First-principles data

When a Ge atom (bonded to 4 Cl, and to Si of the surface) of intact adsorbed GeCl4 on bare (010) surface of NiSi (space group Pnma, b < a and b < c) (coverage 0.89 per nm²) is calculated with RPBE ΔSCF on r2SCAN+rVV10 geometries (remark: not checked against measurements; the thin slab distorts; the surface is metastable, as it has a lower form; partly dissociated, with a bond stretched by over 18%; a 3p hole stands in for the 3d one; at best metastable, as a reacted form is lower), the XPS chemical shift of Ge 3d5/2 vs. Ge bonded to 4 Cl in GeCl4(g) (adsorbate-free surface work function added) is -4.24 eV.